At the SCAN level, SnGeTe2 (C2/m) (R-3m order) (remark: doubtful: it includes the strain energy of another functional's geometry) shows a ΔE vs. C2 order of -2.738 meV/atom.
According to PBE, LuScTi₂O₇ (C2/c) (remark: doubtful: it includes the strain energy of another functional's geometry) has a ΔE vs. C2 order of 4.082 meV/atom.
According to HSE06, Li₂TaNbO₆ (C2/m) (remark: doubtful: it includes the strain energy of another functional's geometry) has a ΔE vs. C2 order of -0.491 meV/atom.
At the HSE03 level, Cd₂Sn₂AsP₃ (Fmm2) (remark: doubtful: it includes the strain energy of another functional's geometry) shows a ΔE vs. C2 order of 27.73 meV/atom.
At the PBEsol level, Sc₃InGa₂N₆ (C2/m) (C2/m order with 53% unlike pairs) shows a ΔE vs. C2 order of -0.844 meV/atom.
According to WC, YLuSi₂O₇ (C2/c) (remark: doubtful: it includes the strain energy of another functional's geometry) has a ΔE vs. C2 order of 1.504 meV/atom.
At the LDA level, Nb₃AsP₂ (Fdd2) shows a ΔE vs. C2 order of 4.651 meV/atom.
According to rigid-ion Morse (force field), Mg₃Zn₅O₈ (Cm) has a ΔE vs. C2 order of 0.130 meV/atom.
According to PBEsol, Hf₂ZrCN₂ (C2/m) (C2/m order) (remark: doubtful: it includes the strain energy of another functional's geometry) has a ΔE vs. C2 order of -0.594 meV/atom.
At the PBE level, InGaAs₂ (C2) (P-4m2 order) shows a ΔE vs. C2 order of 6.835 meV/atom.
At the r²SCAN+rVV10 level, Ag2In2SeTe3 (Pm) (Pm order with 50% unlike pairs) (remark: doubtful: it includes the strain energy of another functional's geometry) shows a ΔE vs. C2 order of 65.02 meV/atom.
According to PBE, Ga₂Al₂NP₃ (Pm) has a ΔE vs. C2 order of 1.043 meV/atom.
According to PBEsol, Nb₄AsP₃ (Cc) (Cc order with 50% unlike pairs) has a ΔE vs. C2 order of -1.272 meV/atom.
At the MACE-MPA-0 (machine-learned potential) level, Ag₂Ga₂SeS₃ (Cm) (P1 order with 67% unlike pairs) shows a ΔE vs. C2 order of 29.58 meV/atom.
According to r²SCAN, TaNbP2 (Imm2) (remark: doubtful: it includes the strain energy of another functional's geometry) has a ΔE vs. C2 order of -0.458 meV/atom.